Task: estimate the QSGW with the vertex result for BiO2 (space group No. 15).
Answer: vertex-corrected QSGW band gap 2.73 eV and vertex-corrected QSGW direct band gap 2.94 eV
Experiment gives it an optical gap of 2.0 eV (monoclinic, powder, UV-Vis diffuse reflectance).

Q: What does r2SCAN meta-GGA give for Ga8Fe4La (space group No. 139)?
A: The E_f is -0.2 eV/atom.

Q: What does r²SCAN+rVV10 give for ZrZn2O4 (space group No. 7)?
A: The calculated density is 5.92 g cm⁻³, the energy relative to the most stable decomposition products is 30 meV atom⁻¹ and the crystal binding energy relative to isolated atoms is 5.51 eV/atom.

Q: What does HSE06 hybrid DFT give for TcMgCa3O6 (space group No. 167)?
A: The calculated Eg^dir is 3.32 eV.

Q: What does r²SCAN+rVV10 give for RuBiF7 (space group No. 14)?
A: The E_f is -2.3 eV/atom.

Q: What does r2SCAN meta-GGA give for Al2Mg2O5 (space group No. 2)?
A: The E_f is -3.1 eV/atom.

Q: What does r2SCAN meta-GGA give for Ga4ScN5 (space group No. 156) (spin-paired calculation)?
A: The V/N is 12 A^3/atom.

Q: What does r²SCAN+U give for Cr4Ca3SrO8 (space group No. 123)?
A: The B0 is 127 GPa.

Q: What does r²SCAN+rVV10 give for Nb2SeO6 (space group P-1)?
A: The V/N is 13 A^3/atom.

Task: estimate the r2SCAN meta-GGA result for RhSbS3 (space group No. 62).
Answer: calculated density 5.31 g cm⁻³, energy relative to the most stable decomposition products 10 meV atom⁻¹ and crystal binding energy relative to isolated atoms 3.83 eV/atom

Q: What does HSE06 hybrid DFT give for Ni4PbO8 (space group No. 2)?
A: The calculated electronic band gap is 1.6 eV.

Task: estimate the r2SCAN meta-GGA result for PdIrMn2 (space group No. 123).
Answer: net spin moment 0.1 Bohr magnetons per atom

Q: What does r2SCAN meta-GGA give for HfZrMoAu (space group P4/nmm)?
A: The G is 44.8 GPa and the modulus of elasticity in tension is 123 GPa.

Task: estimate the r2SCAN meta-GGA result for Ta2Ti3N4 (space group No. 164).
Answer: calculated density 9.62 g cm⁻³, energy relative to the most stable decomposition products 30 meV atom⁻¹ and density of states at the Fermi energy 0.42 per eV per atom

Task: estimate the r2SCAN meta-GGA result for YThCoC2 (space group I4mm).
Answer: V/N 17 A^3/atom

Task: estimate the r²SCAN+rVV10 result for NbAuSe4 (space group No. 14) (spin-paired calculation).
Answer: calculated density 7.47 g cm⁻³, crystal binding energy relative to isolated atoms 4.11 eV/atom and density of states at the Fermi energy 0.255 per eV per atom

Q: What does r²SCAN+rVV10 give for TiCo3S5 (space group No. 8)?
A: The V/N is 18 A^3/atom.

Q: What does r²SCAN+rVV10 give for Bi2Ir3Ta3 (space group No. 8)?
A: The V/N is 20 A^3/atom.

Q: What does r²SCAN+rVV10 give for AuSrAs (space group No. 194)?
A: The V/N is 24 A^3/atom.

Task: estimate the r2SCAN meta-GGA result for Sr2OTe (space group No. 63).
Answer: V/N 29 A^3/atom

Q: What does r²SCAN+U give for MnMoBO4 (space group Pnma)?
A: The largest atomic magnetic moment is 4.17 μB, the magnetisation μ0M is 0.32 T and the energy change from FM to the most stable non-FM ordering is -67 meV per magnetic atom.

Task: estimate the r2SCAN meta-GGA result for MoInO3 (space group No. 161).
Answer: V/N 12 A^3/atom

Q: What does r²SCAN+U give for Zn5FeScO8 (space group R3m)?
A: The calculated Eg^dir is 2.05 eV.

Q: What does r2SCAN meta-GGA give for the (210) surface of VNiSi (space group Pnma)?
A: The surface energy per unit area is 2.2 J/m^2.